DFT results

- Cd$_{4}$Mg$_{3}$S$_{2}$Se$_{5}$ in #160: PET-OMAD-S (machine-learned potential) formation energy from the elements -0.87 eV per atom
- Mo$_{2}$TiZrSi$_{4}$ in #25: GGA-PBE formation energy from the elements -0.34 eV per atom
- half-Heusler NiMnSb in F-43m: LDA formation energy from the elements -0.12 eV per atom
- Al$_{4}$C$_{2}$Ge in #160: LDA formation energy from the elements 0.13 eV per atom
- Mg$_{4}$CaSr in #186: GGA-PBEsol formation energy from the elements -0.11 eV per atom
- iron distannide in #69: MACE-MPA-0 (machine-learned potential) formation energy from the elements 0.03 eV per atom
- Mo$_{2}$Nb$_{3}$TaC$_{3}$ in #156: GGA-PBE formation energy from the elements -0.45 eV per atom
- InCd$_{2}$YO$_{5}$ in #194: r²SCAN formation energy from the elements -2.12 eV per atom
- hafnium dodecaboride in #225: PET-OMat-S (machine-learned potential) formation energy from the elements -0.19 eV per atom
- W3Co3Ge2Si in P-62m: r²SCAN (remark: doubtful: it includes the strain energy of another functional's geometry) formation energy from the elements 0.01 eV per atom
- Al$_{4}$P$_{3}$As in #166: GGA-PBEsol formation energy from the elements -0.34 eV per atom
- InGa2As3 in Imm2: GGA-PBE formation energy from the elements -0.30 eV per atom
- Pb3Se2Te in C2/m, C2/m order: PET-OMat-S (machine-learned potential) formation energy from the elements -0.51 eV per atom
- Ba2HfZrN4 in P4mm: MACE-MPA-0 (machine-learned potential) formation energy from the elements -1.36 eV per atom
- Si$_{2}$CGe in #160: PET-MAD-S 1.6 (machine-learned potential) formation energy from the elements 0.33 eV per atom
- sodium lanthanum titanate in #225: LAK (remark: doubtful: it includes the strain energy of another functional's geometry) formation energy from the elements -3.38 eV per atom
- Ti$_{2}$ScNaO$_{6}$ in #121: SevenNet-l3i5 (machine-learned potential) formation energy from the elements -2.89 eV per atom
- SnGeSi in #8: revTPSS (remark: doubtful: it includes the strain energy of another functional's geometry) formation energy from the elements 0.08 eV per atom
- HfSi$_{3}$O$_{8}$ in #160: MACE-MPA-0+D3(BJ) (machine-learned potential) formation energy from the elements -3.00 eV per atom
- Ga3Al3N5P in Cm: PET-OMAD-S (machine-learned potential) formation energy from the elements -0.79 eV per atom
- Ta2Ru3Al3 in Pmmm: PBE+rVV10L formation energy from the elements -0.42 eV per atom
- NbBiCa$_{2}$O$_{6}$ in #123: RPBE (remark: doubtful: it includes the strain energy of another functional's geometry) formation energy from the elements -2.07 eV per atom
- CsAgO in I4/mmm, started as I4/m: LDA formation energy from the elements -0.89 eV per atom
- CoSb6S2 in P-62m: LDA formation energy from the elements 0.14 eV per atom
- Zr4CN3 in Pmmm: LDA (remark: doubtful: it includes the strain energy of another functional's geometry) formation energy from the elements -1.96 eV per atom
- Ta$_{2}$Sn$_{2}$Pb$_{4}$O$_{13}$ in #44: MACE-MPA-0 (machine-learned potential) formation energy from the elements -2.08 eV per atom
- ReSSe in #164: PW91 (remark: doubtful: it includes the strain energy of another functional's geometry) formation energy from the elements -0.20 eV per atom
- NiZrSi$_{4}$ in #13: PW91 (remark: doubtful: it includes the strain energy of another functional's geometry) formation energy from the elements -0.26 eV per atom
- Sn$_{2}$Mn$_{3}$V$_{3}$ in #38: SevenNet-l3i5 (machine-learned potential) formation energy from the elements -0.05 eV per atom
- MgGeO2 in P4/nmm: rVV10 formation energy from the elements -1.80 eV per atom
- Ag$_{4}$Zr$_{3}$Ge$_{2}$ in #189: LDA formation energy from the elements -0.41 eV per atom
- Nb$_{3}$Ta$_{3}$C$_{4}$ in #156: GGA-PBE formation energy from the elements -0.63 eV per atom